Relaxed structures from a DFT study of Mo(PhEt)2 adsorbed on Mo(110) precovered with 4.6 O per nm²

They can include metastable forms and reference structures, such as a clean host or a free molecule. Learned potentials proposed many of the starting structures, and made any amorphous part.

A slab (C16H20Mo101O8), relaxed in rev-vdW-DF2 with the first 50 atoms held:
145
Lattice="13.6343 0 0 -4.5448 12.8545 0 0 0 30" pbc="T T F"
Mo 0 0 6
Mo 2.727 0 6
Mo 5.454 0 6
Mo 8.181 0 6
Mo 10.907 0 6
Mo -0.909 2.571 6
Mo 1.818 2.571 6
Mo 4.545 2.571 6
Mo 7.272 2.571 6
Mo 9.998 2.571 6
Mo -1.818 5.142 6
Mo 0.909 5.142 6
Mo 3.636 5.142 6
Mo 6.363 5.142 6
Mo 9.089 5.142 6
Mo -2.727 7.713 6
Mo 0 7.713 6
Mo 2.727 7.713 6
Mo 5.454 7.713 6
Mo 8.181 7.713 6
Mo -3.636 10.284 6
Mo -0.909 10.284 6
Mo 1.818 10.284 6
Mo 4.545 10.284 6
Mo 7.272 10.284 6
Mo 0.909 1.286 8.226
Mo 3.636 1.286 8.226
Mo 6.363 1.286 8.226
Mo 9.089 1.286 8.226
Mo 11.816 1.286 8.226
Mo 0 3.856 8.226
Mo 2.727 3.856 8.226
Mo 5.454 3.856 8.226
Mo 8.181 3.856 8.226
Mo 10.907 3.856 8.226
Mo -0.909 6.427 8.226
Mo 1.818 6.427 8.226
Mo 4.545 6.427 8.226
Mo 7.272 6.427 8.226
Mo 9.999 6.427 8.226
Mo -1.818 8.998 8.226
Mo 0.909 8.998 8.226
Mo 3.636 8.998 8.226
Mo 6.363 8.998 8.226
Mo 9.089 8.998 8.226
Mo -2.727 11.569 8.226
Mo 0 11.569 8.226
Mo 2.727 11.569 8.226
Mo 5.454 11.569 8.226
Mo 8.181 11.569 8.226
Mo -0.001 0.009 10.444
Mo 12.722 2.575 10.386
Mo 2.728 7.727 10.43
Mo 10.905 7.709 10.419
Mo -3.632 10.275 10.445
Mo 4.544 10.286 10.428
Mo 5.426 0.006 10.477
Mo 8.164 0.004 10.475
Mo 1.81 2.574 10.47
Mo 4.537 2.577 10.45
Mo 7.258 2.583 10.461
Mo 9.995 2.579 10.473
Mo -1.812 5.136 10.457
Mo 0.908 5.139 10.454
Mo 3.609 5.164 10.46
Mo 6.355 5.151 10.452
Mo 9.076 5.161 10.482
Mo -0.005 7.707 10.468
Mo 5.442 7.715 10.454
Mo 8.191 7.718 10.498
Mo -0.943 10.281 10.475
Mo 1.789 10.305 10.47
Mo 7.284 10.284 10.489
Mo -1.815 12.833 10.495
Mo 6.387 12.85 10.462
Mo 5.38 3.911 12.543
Mo 1.002 8.971 12.546
Mo 0.802 1.304 12.568
Mo 3.578 1.327 12.641
Mo 9.067 1.306 12.569
Mo -0.007 3.844 12.638
Mo 10.937 3.786 12.568
Mo -0.946 6.506 12.579
Mo 4.53 6.48 12.597
Mo 3.659 9.034 12.581
Mo 6.264 9.103 12.646
Mo 2.789 11.554 12.617
Mo 11.8 1.241 12.656
Mo 6.276 1.352 12.714
Mo 2.738 3.86 12.706
Mo 8.095 3.884 12.719
Mo 1.783 6.42 12.706
Mo 10.039 6.369 12.685
Mo 7.192 6.471 12.655
Mo 9.126 8.925 12.684
Mo -1.824 9.017 12.661
Mo 8.202 11.506 12.693
Mo -2.789 11.593 12.677
Mo 5.376 11.646 12.665
Mo 0.068 11.511 12.81
O 2.164 0.448 13.819
O 9.649 4.682 13.83
O 8.618 7.277 13.836
O 7.713 9.863 13.837
O 7.804 2.179 13.854
O -1.381 10.618 13.857
O 1.487 12.482 13.862
O 6.773 12.52 13.857
C 0.282 5.698 14.524
H -0.601 6.347 14.771
H 4.56 6.531 14.785
C 1.235 3.394 14.856
C 0.053 4.259 14.856
H -0.951 3.86 15.031
C 1.58 6.286 14.995
H 1.125 2.333 15.098
C 2.56 3.991 15.088
C 2.725 5.428 15.254
H 1.615 7.333 15.309
H 3.364 3.325 15.404
H 5.369 4.311 15.61
C 4.04 6.041 15.663
C 5.045 5.099 16.311
H 3.825 6.903 16.317
H 12.433 2.016 16.351
H 5.946 5.654 16.605
Mo 1.106 4.816 16.694
H 10.781 1.779 16.946
H 11.251 4.176 17.132
C 11.794 2.083 17.245
H 4.62 4.617 17.205
C 11.772 3.495 17.828
H 12.159 1.341 17.97
H -1.273 6.149 18.007
H 0.596 2.234 18.248
C -0.519 4.103 18.163
C -0.396 5.53 18.203
C 0.646 3.319 18.34
C 0.856 6.152 18.526
C 1.918 3.945 18.578
H 0.922 7.24 18.578
H 2.809 3.325 18.688
H 11.163 3.499 18.752
C 2 5.359 18.752
H 2.961 5.831 18.957
